Calculated properties

Compound; Space group; Case; Functional; Remark; Result
Ag2SiP2; I-42d, #122; (111) slab; r²SCAN; perhaps lowered by a distortion; surface energy γ 0.37 J m-2
AgMg2AlTe4 (silver magnesium aluminum telluride); I-42m, #121; Co interstitial (Co_{i}); r2SCAN+rVV10, against HSE06's band edges; -; "donor depth below E_c 0.95 eV; acceptor level above the VBM 2.50 eV; ionization energy of the deepest defect level, measured from the nearer band edge 0.95 eV"
NaCl-type BaPo; -; -; r2SCAN+rVV10; -; "modulus of rigidity (G) 17 GPa; E-modulus 43 GPa"
Gd2HfS5; Pnma; -; r²SCAN; -; "maximum local moment m_max 6.99 μB; magnetic polarization J 0.00 T; lowest energy among non-FM spin configurations, referenced to FM -4 meV per magnetic atom"
CsPd5As3 (cesium palladium arsenide); Cmcm, #63; (001) slab; RPBE; -; "H adsorption energy (RPBE) -0.03 eV; O adsorption energy (RPBE) 0.58 eV; RPBE adsorption energy difference E_ads(H) − E_ads(O) -0.61 eV"
Zr-Mo-Mn compound ZrMoMn; Imma, #74; (103) slab; r²SCAN; on (103), N next to Mn and Zr, H to Mo and Zr; energy of dissociatively adsorbed NH3 with adjacent fragments, using the r²SCAN functional -2.30 eV
Sc3RhO6 (scandium rhodium oxide); R-3, #148; (21-31) slab; r²SCAN; may be polar; surface energy γ 1.60 J m-2
Ta-Nb-Re compound TaNb2Re; Immm, #71; -; r²SCAN; -; calculated VBM–CBM gap 0.00 eV